Simulation summary

SrRuRhAs2 (I-4m2) was studied in GGA-PBEsol, where its bulk elastic modulus equals 88 GPa. Sn₄Zn₂S₃Se₃ (P3m1) was studied in HSE, where its me* equals 0.94 m_0.